Calculated properties

crystal & space group & case & method & remark & result & measured \\
\hline
MnBa₃O₄ & R-3c & - & r2SCAN & - & density 5.839 g/cm³; mean distance to the nearest neighbour 2.272 Å; lattice constant a 7.846 Å; lattice constant c 16.99 Å; mean distance from the Mn site to its 3 nearest neighbours 1.815 Å & - \\
Ga4SbBi3 & R3m & - & r2SCAN & - & density 6.836 g/cm³; mean distance to the nearest neighbour 2.713 Å; lattice constant a 4.452 Å; lattice constant c 43.63 Å; mean distance from the Sb site to its 4 nearest neighbours 2.694 Å & - \\
ordered Ta₀.₅Nb₀.₅W₀.₅Mo₀.₅ & F-43m & +1.5% [001] uniaxial strain & r2SCAN & - & density 13.66 g/cm³; mean distance to the nearest neighbour 2.796 Å; shortest distance from Ta to its first shell of neighbours 2.796 Å; longest distance from Ta to its first shell of neighbours 2.796 Å; mean transverse strain -0.478 % & unstrained Ta0.5Nb0.5W0.5Mo0.5 (bcc, Im-3m): density = 13.7 g/cm³ \\
InTaF6 & R-3 & - & PBEsol & doubtful & density 3.816 g/cm³; lattice constant a 6.090 Å; lattice constant c 16.65 Å & - \\